{"compound": "CrAlLa₆O₂", "space_group": "Fm-3m, no. 225", "method": "WC", "remark": "doubtful: it includes the strain energy of another functional's geometry", "formation energy [eV per atom]": -1.18}